When three-reactant thermal ALD of tungsten on the W(110) facet, with a W(CH$_3$)$_6$ dose, then a CH$_3$CH$_2$I dose, then a H$_2$ dose (doses: 10 Pa for 2 s then 100 Pa for 10 s then 100 Pa for 10 s, with 5 s purges) is calculated with a mean-field microkinetic model on RPBE//rev-vdW-DF2 (worse than guessing on published processes) (remark: this model missed its lab check; the model has no sink for the precursor's carbon, so any that stays limits growth; saturation is unsure, as dense layers rebuild the surface; no growth of W, with solid WC favoured; that may be false, as this functional puts deposition too far uphill), the net growth per cycle of tungsten at a deposition temperature of 100 °C is 0.00 atoms/nm², the net growth per cycle of tungsten at a deposition temperature of 200 °C is 0.00 atoms/nm², the net growth per cycle of tungsten at a deposition temperature of 300 °C is 0.00 atoms/nm² and the net growth per cycle of tungsten at a deposition temperature of 400 °C is 0.00 atoms/nm².